DFT (r2SCAN) gives the (100) surface plane of ReHo₂B₆ (Pbam) (terminated by B over a half-occupied layer of B and Ho) a γ_surf of 2.78 J/m². DFT (r2SCAN) predicts that the (001) surface plane of Ni₂BaP₂ (I4/mmm) (terminated by a half-occupied layer of Ba over P) has a γ_surf of 0.78 J/m². r2SCAN with HSE06 band edges predicts that a missing H atom in CdHF₁₃As₂ (P2₁/c) has a FWHM at 300 K of the luminescence from electron capture by a centre of charge 0 of 0.92 eV. hybrid DFT (HSE06) gives a missing Ba atom in SnBa₂ (Pnma) (site 4c at 0.02 0.25 0.18) a (-/0) charge transition level above the VBM of 0.00 eV, a (-/0) charge transition level below the CBM of 0.36 eV, a (2-/-) charge transition level above the VBM of 0.03 eV and a (2-/-) charge transition level below the CBM of 0.34 eV.